First-principles data

At the DFT-r2SCAN level, interstitial As diffusion in rhombohedral LaAlO3 in #167 (path: the lowest for long-range travel, charge -1) (remark: rough, as the host's stress is far from linear; depends on the cell's size; a rival form or path lies close; it may have changed its form; not checked against measurements) shows a migration barrier Em (ε_biaxial = -2%, (001) plane) of 1.481 eV, a migration barrier Em (ε_biaxial = +2%, (001) plane) of 0.812 eV and a migration energy at +1% strain under uniaxial stress along [100], most favorable orientation of 1.055 eV.